First-principles data

SrIn₂O₄ (100)/WSe₂ (0001) interface; r2SCAN+rVV10; ideal work of separation: 0.620 J/m2; minimum atom–atom distance between film and substrate: 2.76 angstrom; interfacial dipole shift: 0.604 eV
Fm-3m Cu(111) on P21/c Mg3P2O8(011); r2SCAN+rVV10 (remark: this method failed a lab check: work of separation); ideal work of separation: 0.497 J/m2
monoclinic Ge₄Te₃Se (space group P2/c, no. 13); r2SCAN+rVV10; magnetic moment: 0.00 μB/atom
Li (100)/Co₂FeAl (100) interface, fit 4; r2SCAN+rVV10; ideal work of separation: 2.12 J/m2; minimum atom–atom distance between film and substrate: 2.52 angstrom; contact potential across the interface: -1.27 eV
LaBi (100)/Cs₂ZrCl₆ (100) interface; r2SCAN+rVV10; minimum atom–atom distance between film and substrate: 3.22 angstrom; interfacial dipole shift: 1.04 eV
Ga on AlGaAs2(110); DFT-r2SCAN; areal energy density of the interface: 0.675 J/m2
Au contact to Ga₂AsSb (001); r2SCAN with HSE06 band edges (remark: this method failed a lab check: a barrier's change between two contacts on one III–V crystal; this method failed a lab check: a barrier's change between two nitrides or other such compounds on Si or Ge); Schottky barrier Φn: 0.272 eV; Schottky barrier Φp: 0.140 eV
Pnma ThS2(011) on Pm-3m BaSnO3(110), fit 2; r2SCAN+rVV10; ideal work of separation: 1.94 J/m2; minimum atom–atom distance between film and substrate: 2.13 angstrom; interfacial dipole shift: 0.565 eV
monoclinic RbSO₂F (space group P2₁/m, no. 11); r2SCAN+rVV10; ρ: 3.05 g/cm³; energy relative to competing phases: 58 meV atom⁻¹; cohesive energy Ec: 4.05 eV atom⁻¹
Pm-3m LuMg(100) on P63/m Si3N4(10-10); r2SCAN+rVV10 with HSE06 band edges (remark: this method failed a lab check: a barrier's change between two metals on one substrate); Schottky barrier Φn: 2.83 eV; Schottky barrier Φp: 2.96 eV
Rh (001) on a BaWO₄ (101) (scheelite type) substrate; r2SCAN+rVV10; interfacial distance: 2.11 angstrom
SmSI (0001) on a Ge (111) substrate; r2SCAN+rVV10 with HSE06 band edges (remark: 4f levels left out); valence band step from Ge to SmSI: -2.21 eV; conduction band step from Ge to SmSI: 0.291 eV
In₀.₂₅Ga₀.₇₅As₀.₂₅Sb₀.₇₅/In₀.₀₆₂₅Al₀.₇₅Ga₀.₁₈₇₅Sb heterojunction grown on GaSb(001); HSE06 + spin-orbit coupling; conduction band step from In₀.₂₅Ga₀.₇₅As₀.₂₅Sb₀.₇₅ to In₀.₀₆₂₅Al₀.₇₅Ga₀.₁₈₇₅Sb: 0.772 eV; valence band step from In₀.₀₆₂₅Al₀.₇₅Ga₀.₁₈₇₅Sb to In₀.₂₅Ga₀.₇₅As₀.₂₅Sb₀.₇₅: 0.222 eV; calculated bandgap of In₀.₂₅Ga₀.₇₅As₀.₂₅Sb₀.₇₅: 0.323 eV; calculated bandgap of In₀.₀₆₂₅Al₀.₇₅Ga₀.₁₈₇₅Sb: 1.32 eV
ZnO (112̄0) on a CaGeN₂ (001) substrate; r2SCAN+rVV10 with HSE06 band edges; valence band step from CaGeN₂ to ZnO: -0.169 eV; conduction band step from CaGeN₂ to ZnO: -1.66 eV
PtSe2 on MoSTe; HSE06 with r2SCAN's spin-orbit shift; calculated bandgap of MoSTe: 1.49 eV; calculated bandgap of PtSe₂: 1.74 eV
Ta2NbTe6 (space group C2/m); r2SCAN+rVV10; work of adhesion Wad on MgO(001) (r2SCAN+rVV10): 0.34 J/m2; γ_int with MgO(001) (r2SCAN+rVV10): 1.15 J/m2
MgTiO₃ (0001)/Sb₂Te₃ (0001) interface; r2SCAN+rVV10; ideal work of separation: 0.387 J/m2; minimum atom–atom distance between film and substrate: 3.08 angstrom; interfacial dipole shift: 0.135 eV
Sn (110)/LuIr₂ (110) interface, fit 2; r2SCAN+rVV10; ideal work of separation: 3.16 J/m2; minimum atom–atom distance between film and substrate: 2.61 angstrom; contact potential across the interface: -0.313 eV
Ia-3 Sc2O3(100) on Fm-3m CsF(100); r2SCAN+rVV10 with HSE06 band edges; valence band step from CsF to Sc₂O₃: 2.46 eV; conduction band step from CsF to Sc₂O₃: 0.799 eV
4H-SiC channel with an a-Hf₀.₉Be₀.₁O₁.₉ dielectric; DFT-r2SCAN (remark: a learned potential made the glass); volumetric mass density of the gate dielectric: 8.68 g/cm³; ε∞ of the gate dielectric: 4.07
Fd-3m C(111) on F-43m AlSb(111)A, fit 3; r2SCAN+rVV10; minimum atom–atom distance between film and substrate: 2.05 angstrom
Ni₃P (110)/BaHI (001) interface; r2SCAN+rVV10; minimum atom–atom distance between film and substrate: 2.61 angstrom; interfacial dipole shift: 0.682 eV
P42/mnm GeO2(100) on P4/nmm BaHfN2(001); r2SCAN+rVV10; ideal work of separation: 0.793 J/m2; minimum atom–atom distance between film and substrate: 2.91 angstrom; interfacial dipole shift: 3.36 eV
Pm-3m NiAl(111) on R-3c Al2O3(0001); r2SCAN+rVV10; minimum atom–atom distance between film and substrate: 1.81 angstrom; interfacial dipole shift: 1.40 eV